Computed values

| Formula | Space group | System | Theory | Result |
|---|---|---|---|---|
| MnWP<sub>2</sub> | P6<sub>3</sub>/mmc | - | DFT (r2SCAN) | density of states within about 0.2 eV of the Fermi energy 0.437 states/eV per atom; maximum site-projected spin moment 2.621 Bohr magnetons |
| LaSc<sub>2</sub>Si<sub>4</sub> | Immm | -1% biaxial strain in the (001) plane | DFT (r2SCAN) | density of states within about 0.2 eV of the Fermi energy 0.408 states/eV per atom; E(ε) − E(0) 2.859 meV/atom; average in-plane stress (tensile positive) -2.332 GPa |